| crystal | space group | system | theory | Seebeck coefficient with 10¹⁸ electrons per cm³ at 300 K from the bands alone [μV/K] | Seebeck coefficient with 10¹⁸ holes per cm³ at 300 K from the bands alone [μV/K] |
|---|---|---|---|---|---|
| SbAsTe₃ | P3̄m1 | temperature: 300, doping: 18 | a constant relaxation time in r²SCAN | -478 | 470 |